Simulation summary

Q: What does r²SCAN+rVV10 give for PrRbS3Zn in Pnma, no. 62?
A: The density is 4.40 g/cm³ and the energy above competing phases is 20 meV/atom.

Q: What does r2SCAN meta-GGA give for Ge3O8Pt in Cmmm, no. 65 (temperature: 300)?
A: The lattice thermal conductivity in its best direction at 300 K by the Boltzmann equation in r2SCAN is 49.90 W/(m K), the mean lattice thermal conductivity with one isotope of each element at 300 K by the Boltzmann equation in r2SCAN is 40.49 W/(m K), the share of the heat-carrying phonons' scattering that is by four-phonon collisions at 300 K by the Boltzmann equation in r2SCAN is 3.4 %, the free path beyond which half of the heat is carried at 300 K by the Boltzmann equation in r2SCAN is 88.5 nm, the lattice thermal conductivity along a at 300 K by the Boltzmann equation in r2SCAN is 32.65 W/(m K) and the lattice thermal conductivity along b at 300 K by the Boltzmann equation in r2SCAN is 34.75 W/(m K).

Task: estimate the r2SCAN meta-GGA result for AlN8Ti7 in Fm-3m, no. 225.
Answer: least plasma energy over polarisations 5.68 eV, ratio of the second-greatest to the greatest of the three principal plasma energies 1, share of sunlight that a flat surface absorbs 29 %, transmittance of daylight through a film 10 nm thick 72 %, plasmonic quality −ε1/ε2 at 800 nm 2.99 and reflectance at 800 nm 86 %

Task: estimate the r2SCAN meta-GGA result for lead metaniobate (PbNb2O6) in P-31m, no. 162.
Answer: density 6.22 g/cm³ and cohesive energy 6.19 eV/atom
In the lab, PbNb2O6 (phase not stated) shows a density of 6.6 g/cm³ (298 K).

Q: What does r2SCAN meta-GGA give for AuTe4W in P21/m, no. 11 (no spin)?
A: The density is 8.23 g/cm³, the cohesive energy is 3.39 eV/atom and the states at Fermi level is 0.556 per eV per atom.

Task: estimate the r²SCAN+U result for Mo2O6W in P321, no. 150.
Answer: net magnetic moment 0.67 μB per atom

Task: estimate the r²SCAN+rVV10 result for BeB23As23Te in P3m1.
Answer: density 5.25 g/cm³, energy above competing phases 53 meV/atom and cohesive energy 4.70 eV/atom

Q: What does MPB, on r²SCAN+rVV10 with the gap of HSE06 give for Li3Zr2TiRh3Sn2Ge in I-4m2?
A: The least pitch of two waveguides at 1550 nm is 771 nm.

Task: estimate the HSE06 hybrid DFT result for Lu2O6W in P2/c, no. 13.
Answer: calculated least direct gap 4.75 eV

Q: What does G0W0 from r²SCAN give for Ag3Au2In in P-3m1, no. 164?
A: The lifetime of electrons at 2 eV by G0W0 is 21.3 fs, the inelastic mean free path of electrons at 2 eV by G0W0 is 26.0 nm, the inelastic mean free path of electrons at 5 eV by G0W0 is 4.9 nm, the lifetime of holes at 2 eV by G0W0 is 14.3 fs and the inelastic mean free path of holes at 2 eV by G0W0 is 12.8 nm.

Task: estimate the HSE06 hybrid DFT result for CsI2K in P4/mmm, no. 123.
Answer: calculated band gap 4.66 eV

Q: What does r2SCAN meta-GGA give for MgN3Zr2 in C2/m, no. 12?
A: The width of the clear window above the lowest plasmon is 0.00 eV, the width of the hyperbolic range of photon energy is 0.00 eV, the chroma C* is 28, the lightness L* is 37, the redness a* is 15 and the yellowness b* is -24.

Task: estimate the r²SCAN+U result for CuO2Rb in Cmcm, no. 63.
Answer: net magnetic moment 0.00 μB per atom

Q: What does r2SCAN meta-GGA give for tungsten oxytetrafluoride (WOF4) in I4, no. 79?
A: The shear modulus is 12 GPa and the Young's modulus is 27 GPa.

Task: estimate the r2SCAN meta-GGA result for B2Be2O5 in P21, no. 4.
Answer: net magnetic moment 0.00 μB per atom

Task: estimate the HSE06 hybrid DFT result for calcium peroxide (CaO2) in Immm, no. 71.
Answer: calculated least direct gap 4.63 eV